Calculated properties

CdB2 in P6/mmm by DFT (LDA) => average DOS within approximately ±0.4 eV of the Fermi level 0.242 states/eV per atom
half-Heusler MgPtSb in F-43m by TPSS => average DOS within approximately ±0.4 eV of the Fermi level 0.421 states/eV per atom
Lu3ScIn4 in I4/mmm by optPBE-vdW => average DOS within approximately ±0.4 eV of the Fermi level 0.797 states/eV per atom, energy relative to the composition-weighted average of ScIn and LuIn in their P4/mmm forms 6.332 meV atom⁻¹
TiNb2 in P63/mmc by DFT-r2SCAN => average DOS within approximately ±0.4 eV of the Fermi level 1.132 states/eV per atom, maximum phonon frequency at Γ (simulation cell) 290.2 cm-1
ScCo2In in Cmmm by r2SCAN+rVV10 => average DOS within approximately ±0.4 eV of the Fermi level 0.422 states/eV per atom
Sc2MoAl2Ga in C2/m by DFT-HSE06 => average DOS within approximately ±0.4 eV of the Fermi level 0.503 states/eV per atom, arithmetic mean of the Voigt and Reuss shear moduli 74.89 GPa, Hill-averaged Young's modulus 184.9 GPa, maximum phonon frequency at Γ (simulation cell) 426.8 cm-1, energy relative to the composition-weighted average of Sc2MoAl3 and Sc2MoGa3 in their R-3m forms -6.567 meV atom⁻¹, VRH Poisson's ratio 0.235
CrPt4Pd in Pmmm by DFT-r2SCAN => average DOS within approximately ±0.4 eV of the Fermi level 1.135 states/eV per atom, spin polarization around the Fermi energy 36.60 %, maximum phonon frequency at Γ (simulation cell) 268.2 cm-1, maximum atom-resolved spin moment 3.035 μ_B
Sc4Au6CuAg in I4mm by LAK => average DOS within approximately ±0.4 eV of the Fermi level 0.329 states/eV per atom